First-principles data

PBE0-D3(BJ)/SMD//B3LYP-D4 run on aqueous cleavage of the Hf-O bond of Hf(OH)3-OY(OH)2(H2O) (a cluster model of doped or mixed HfO2) by water, hydrolytic cleavage in neat water with 3 additional explicit waters (remark: this method missed its lab check; includes the metal's uptake of water; the metal may hold too few waters; forms with a further bridge, which can be much lower, were left out) finished: Gibbs energy of the reactant complex relative to the separated reactants (25 °C) = -91.5 kJ/mol, Gibbs energy of the transition state relative to the separated reactants (Hf-O breaks, 25 °C) = -37.0 kJ/mol, Gibbs energy of the product complex relative to the separated reactants (25 °C) = -46.3 kJ/mol
HSE06 on r2SCAN geometries run on amorphous In-Ga-Zn oxide (In:Ga:Zn = 10:1:1), In atom (bonded to 5 O; 2.98 Å from the defect) at an O vacancy (charge 0; the missing O was bonded to 3 In; nearest metals In at 1.5 Å, In at 1.9 Å, In at 2.6 Å, In at 3.0 Å and In at 3.5 Å) (remark: such values missed their lab check, which had only other elements; a learned potential made the glass) finished: quadrupole coupling C_Q of ¹¹⁵In = 246 MHz
DD-PBE0 run on oxygen vacancy in amorphous indium–gallium oxide (In:Ga atomic ratio 1:5), EF at CBM, ½O2 as reference state, 180-atom structure no. 7 (remark: a learned potential made the glass; not checked against measurements) finished: lowest formation energy plus long-range migration barrier (charge +2) = 5.26 eV
r2SCAN run on tantalum carbide Ta2C [P-3m1], vacancy-mediated tungsten diffusion, substitutional on the Ta site, paired with V_Ta (remark: not checked against measurements) finished: solute-vacancy binding energy (positive if they attract) = 0.20 eV
r2SCAN+rVV10 run on clean 2×1-reconstructed Si(001) surface, band of the Ge-Si stretch of SiH2 bonded to C and Ge (mixed with the motion of the slab's own bonds; one mode per cell) at the reacting site after the step SiH3CH3(g) → SiH2CH3* + H* (at the two atoms of one dimer (bare Si and bare Ge)), 2.4 nm² supercell (remark: the product may have lower forms) finished: harmonic wavenumber = 354 cm-1, harmonic wavenumber with D in place of H = 338 cm-1
r2SCAN run on amorphous In-Ga-Zn-O (In:Ga:Zn = 2:1:1), O atom (neighbours In at 2.17 Å (which has 5 O), In at 2.22 Å (6 O), In at 2.27 Å (6 O), In at 2.28 Å (6 O); 4.55 Å from the defect) at an O vacancy holding one H (charge 0; as H on metal; the missing O was bonded to 1 In, 1 Ga and 1 Zn; nearest metals Zn at 2.0 Å, Ga at 2.2 Å, In at 2.2 Å, Ga at 3.0 Å and Zn at 3.5 Å) (remark: not checked against measurements; a learned potential made the glass; the structure isn't a minimum in HSE06; it may ionize in a larger cell; this form is never the stable one in HSE06) finished: isotropic ¹⁷O hyperfine coupling = -29.6 MHz, principal ¹⁷O hyperfine value (smallest in size) = -23.3 MHz, principal ¹⁷O hyperfine value (middle in size) = -23.5 MHz, principal ¹⁷O hyperfine value (largest in size) = -42.0 MHz
HSE06 on r2SCAN geometries run on am-InGaZnO4, Ga atom (bonded to 5 O; to 4 O without the defect; 2.53 Å from the defect) at interstitial H (charge +1; as a hydroxyl; nearest metals Ga at 2.5 Å, Zn at 2.5 Å, Zn at 2.7 Å, Ga at 2.7 Å and Ga at 2.8 Å) (remark: such values missed their lab check; a learned potential made the glass; includes a lasting rearrangement of the glass) finished: quadrupole coupling C_Q of ⁷¹Ga = -20.4 MHz
RPBE run on adsorbed copper cluster of 2 atoms on clean ZrN(100), lowest-energy structure found, unreacted with the surface (remark: the same calculation in r2SCAN+rVV10 missed its lab check) finished: binding energy per atom against isolated adatoms (positive if bound) = 0.10 eV, energy to detach one atom as an isolated adatom = 0.20 eV, energy per atom relative to the bulk metal = 1.14 eV, binding energy per atom against free atoms (positive if bound) = 1.90 eV
r2SCAN run on calcium silicide CaSi [Cmcm], point defect Si_i (remark: not checked against measurements; a lower path may exist; uses lower magnetic states in which it wasn't relaxed) finished: migration volume (along b) = -10.7 Å³, Vineyard attempt frequency (along b) = 27 THz, magnitude of the saddle's imaginary frequency (along b) = 2.2 THz
PBE0-D3(BJ)//ωB97X-D3(BJ) run on gas-phase reaction between GeCl4 and SiH3 yielding GeCl3 and SiH3Cl by abstraction (remark: the same calculation in ωB97M-V missed its lab check on activation energies) finished: activation enthalpy at 298 K (from separated reactants, doublet path) = 8.2 kJ/mol
scalar-relativistic MP2 run on free pair of neutral neon and vanadium atoms, lowest-lying state found, measured from the free-atom dissociation limit (remark: not checked against measurements) finished: interaction energy (1.5 Å apart) = 5.027 eV, interaction energy (1.6 Å apart) = 3.141 eV, interaction energy (1.8 Å apart) = 1.260 eV, interaction energy (2 Å apart) = 0.554 eV, interaction energy (2.2 Å apart) = 0.284 eV, interaction energy (2.4 Å apart) = 0.168 eV
HSE06 on r2SCAN geometries run on amorphous In-Ga-Zn-O (In:Ga:Zn = 2:1:2), Zn atom (bonded to 6 O; 2.67 Å from the defect) at an O vacancy holding two H (charge +2; as one H on metal and a hydroxyl; the missing O was bonded to 3 In and 1 Ga; nearest metals Ga at 1.8 Å, In at 2.3 Å, In at 2.5 Å, In at 2.5 Å and Ga at 3.6 Å) (remark: such values missed their lab check; a learned potential made the glass) finished: quadrupole coupling C_Q of ⁶⁷Zn = 15.7 MHz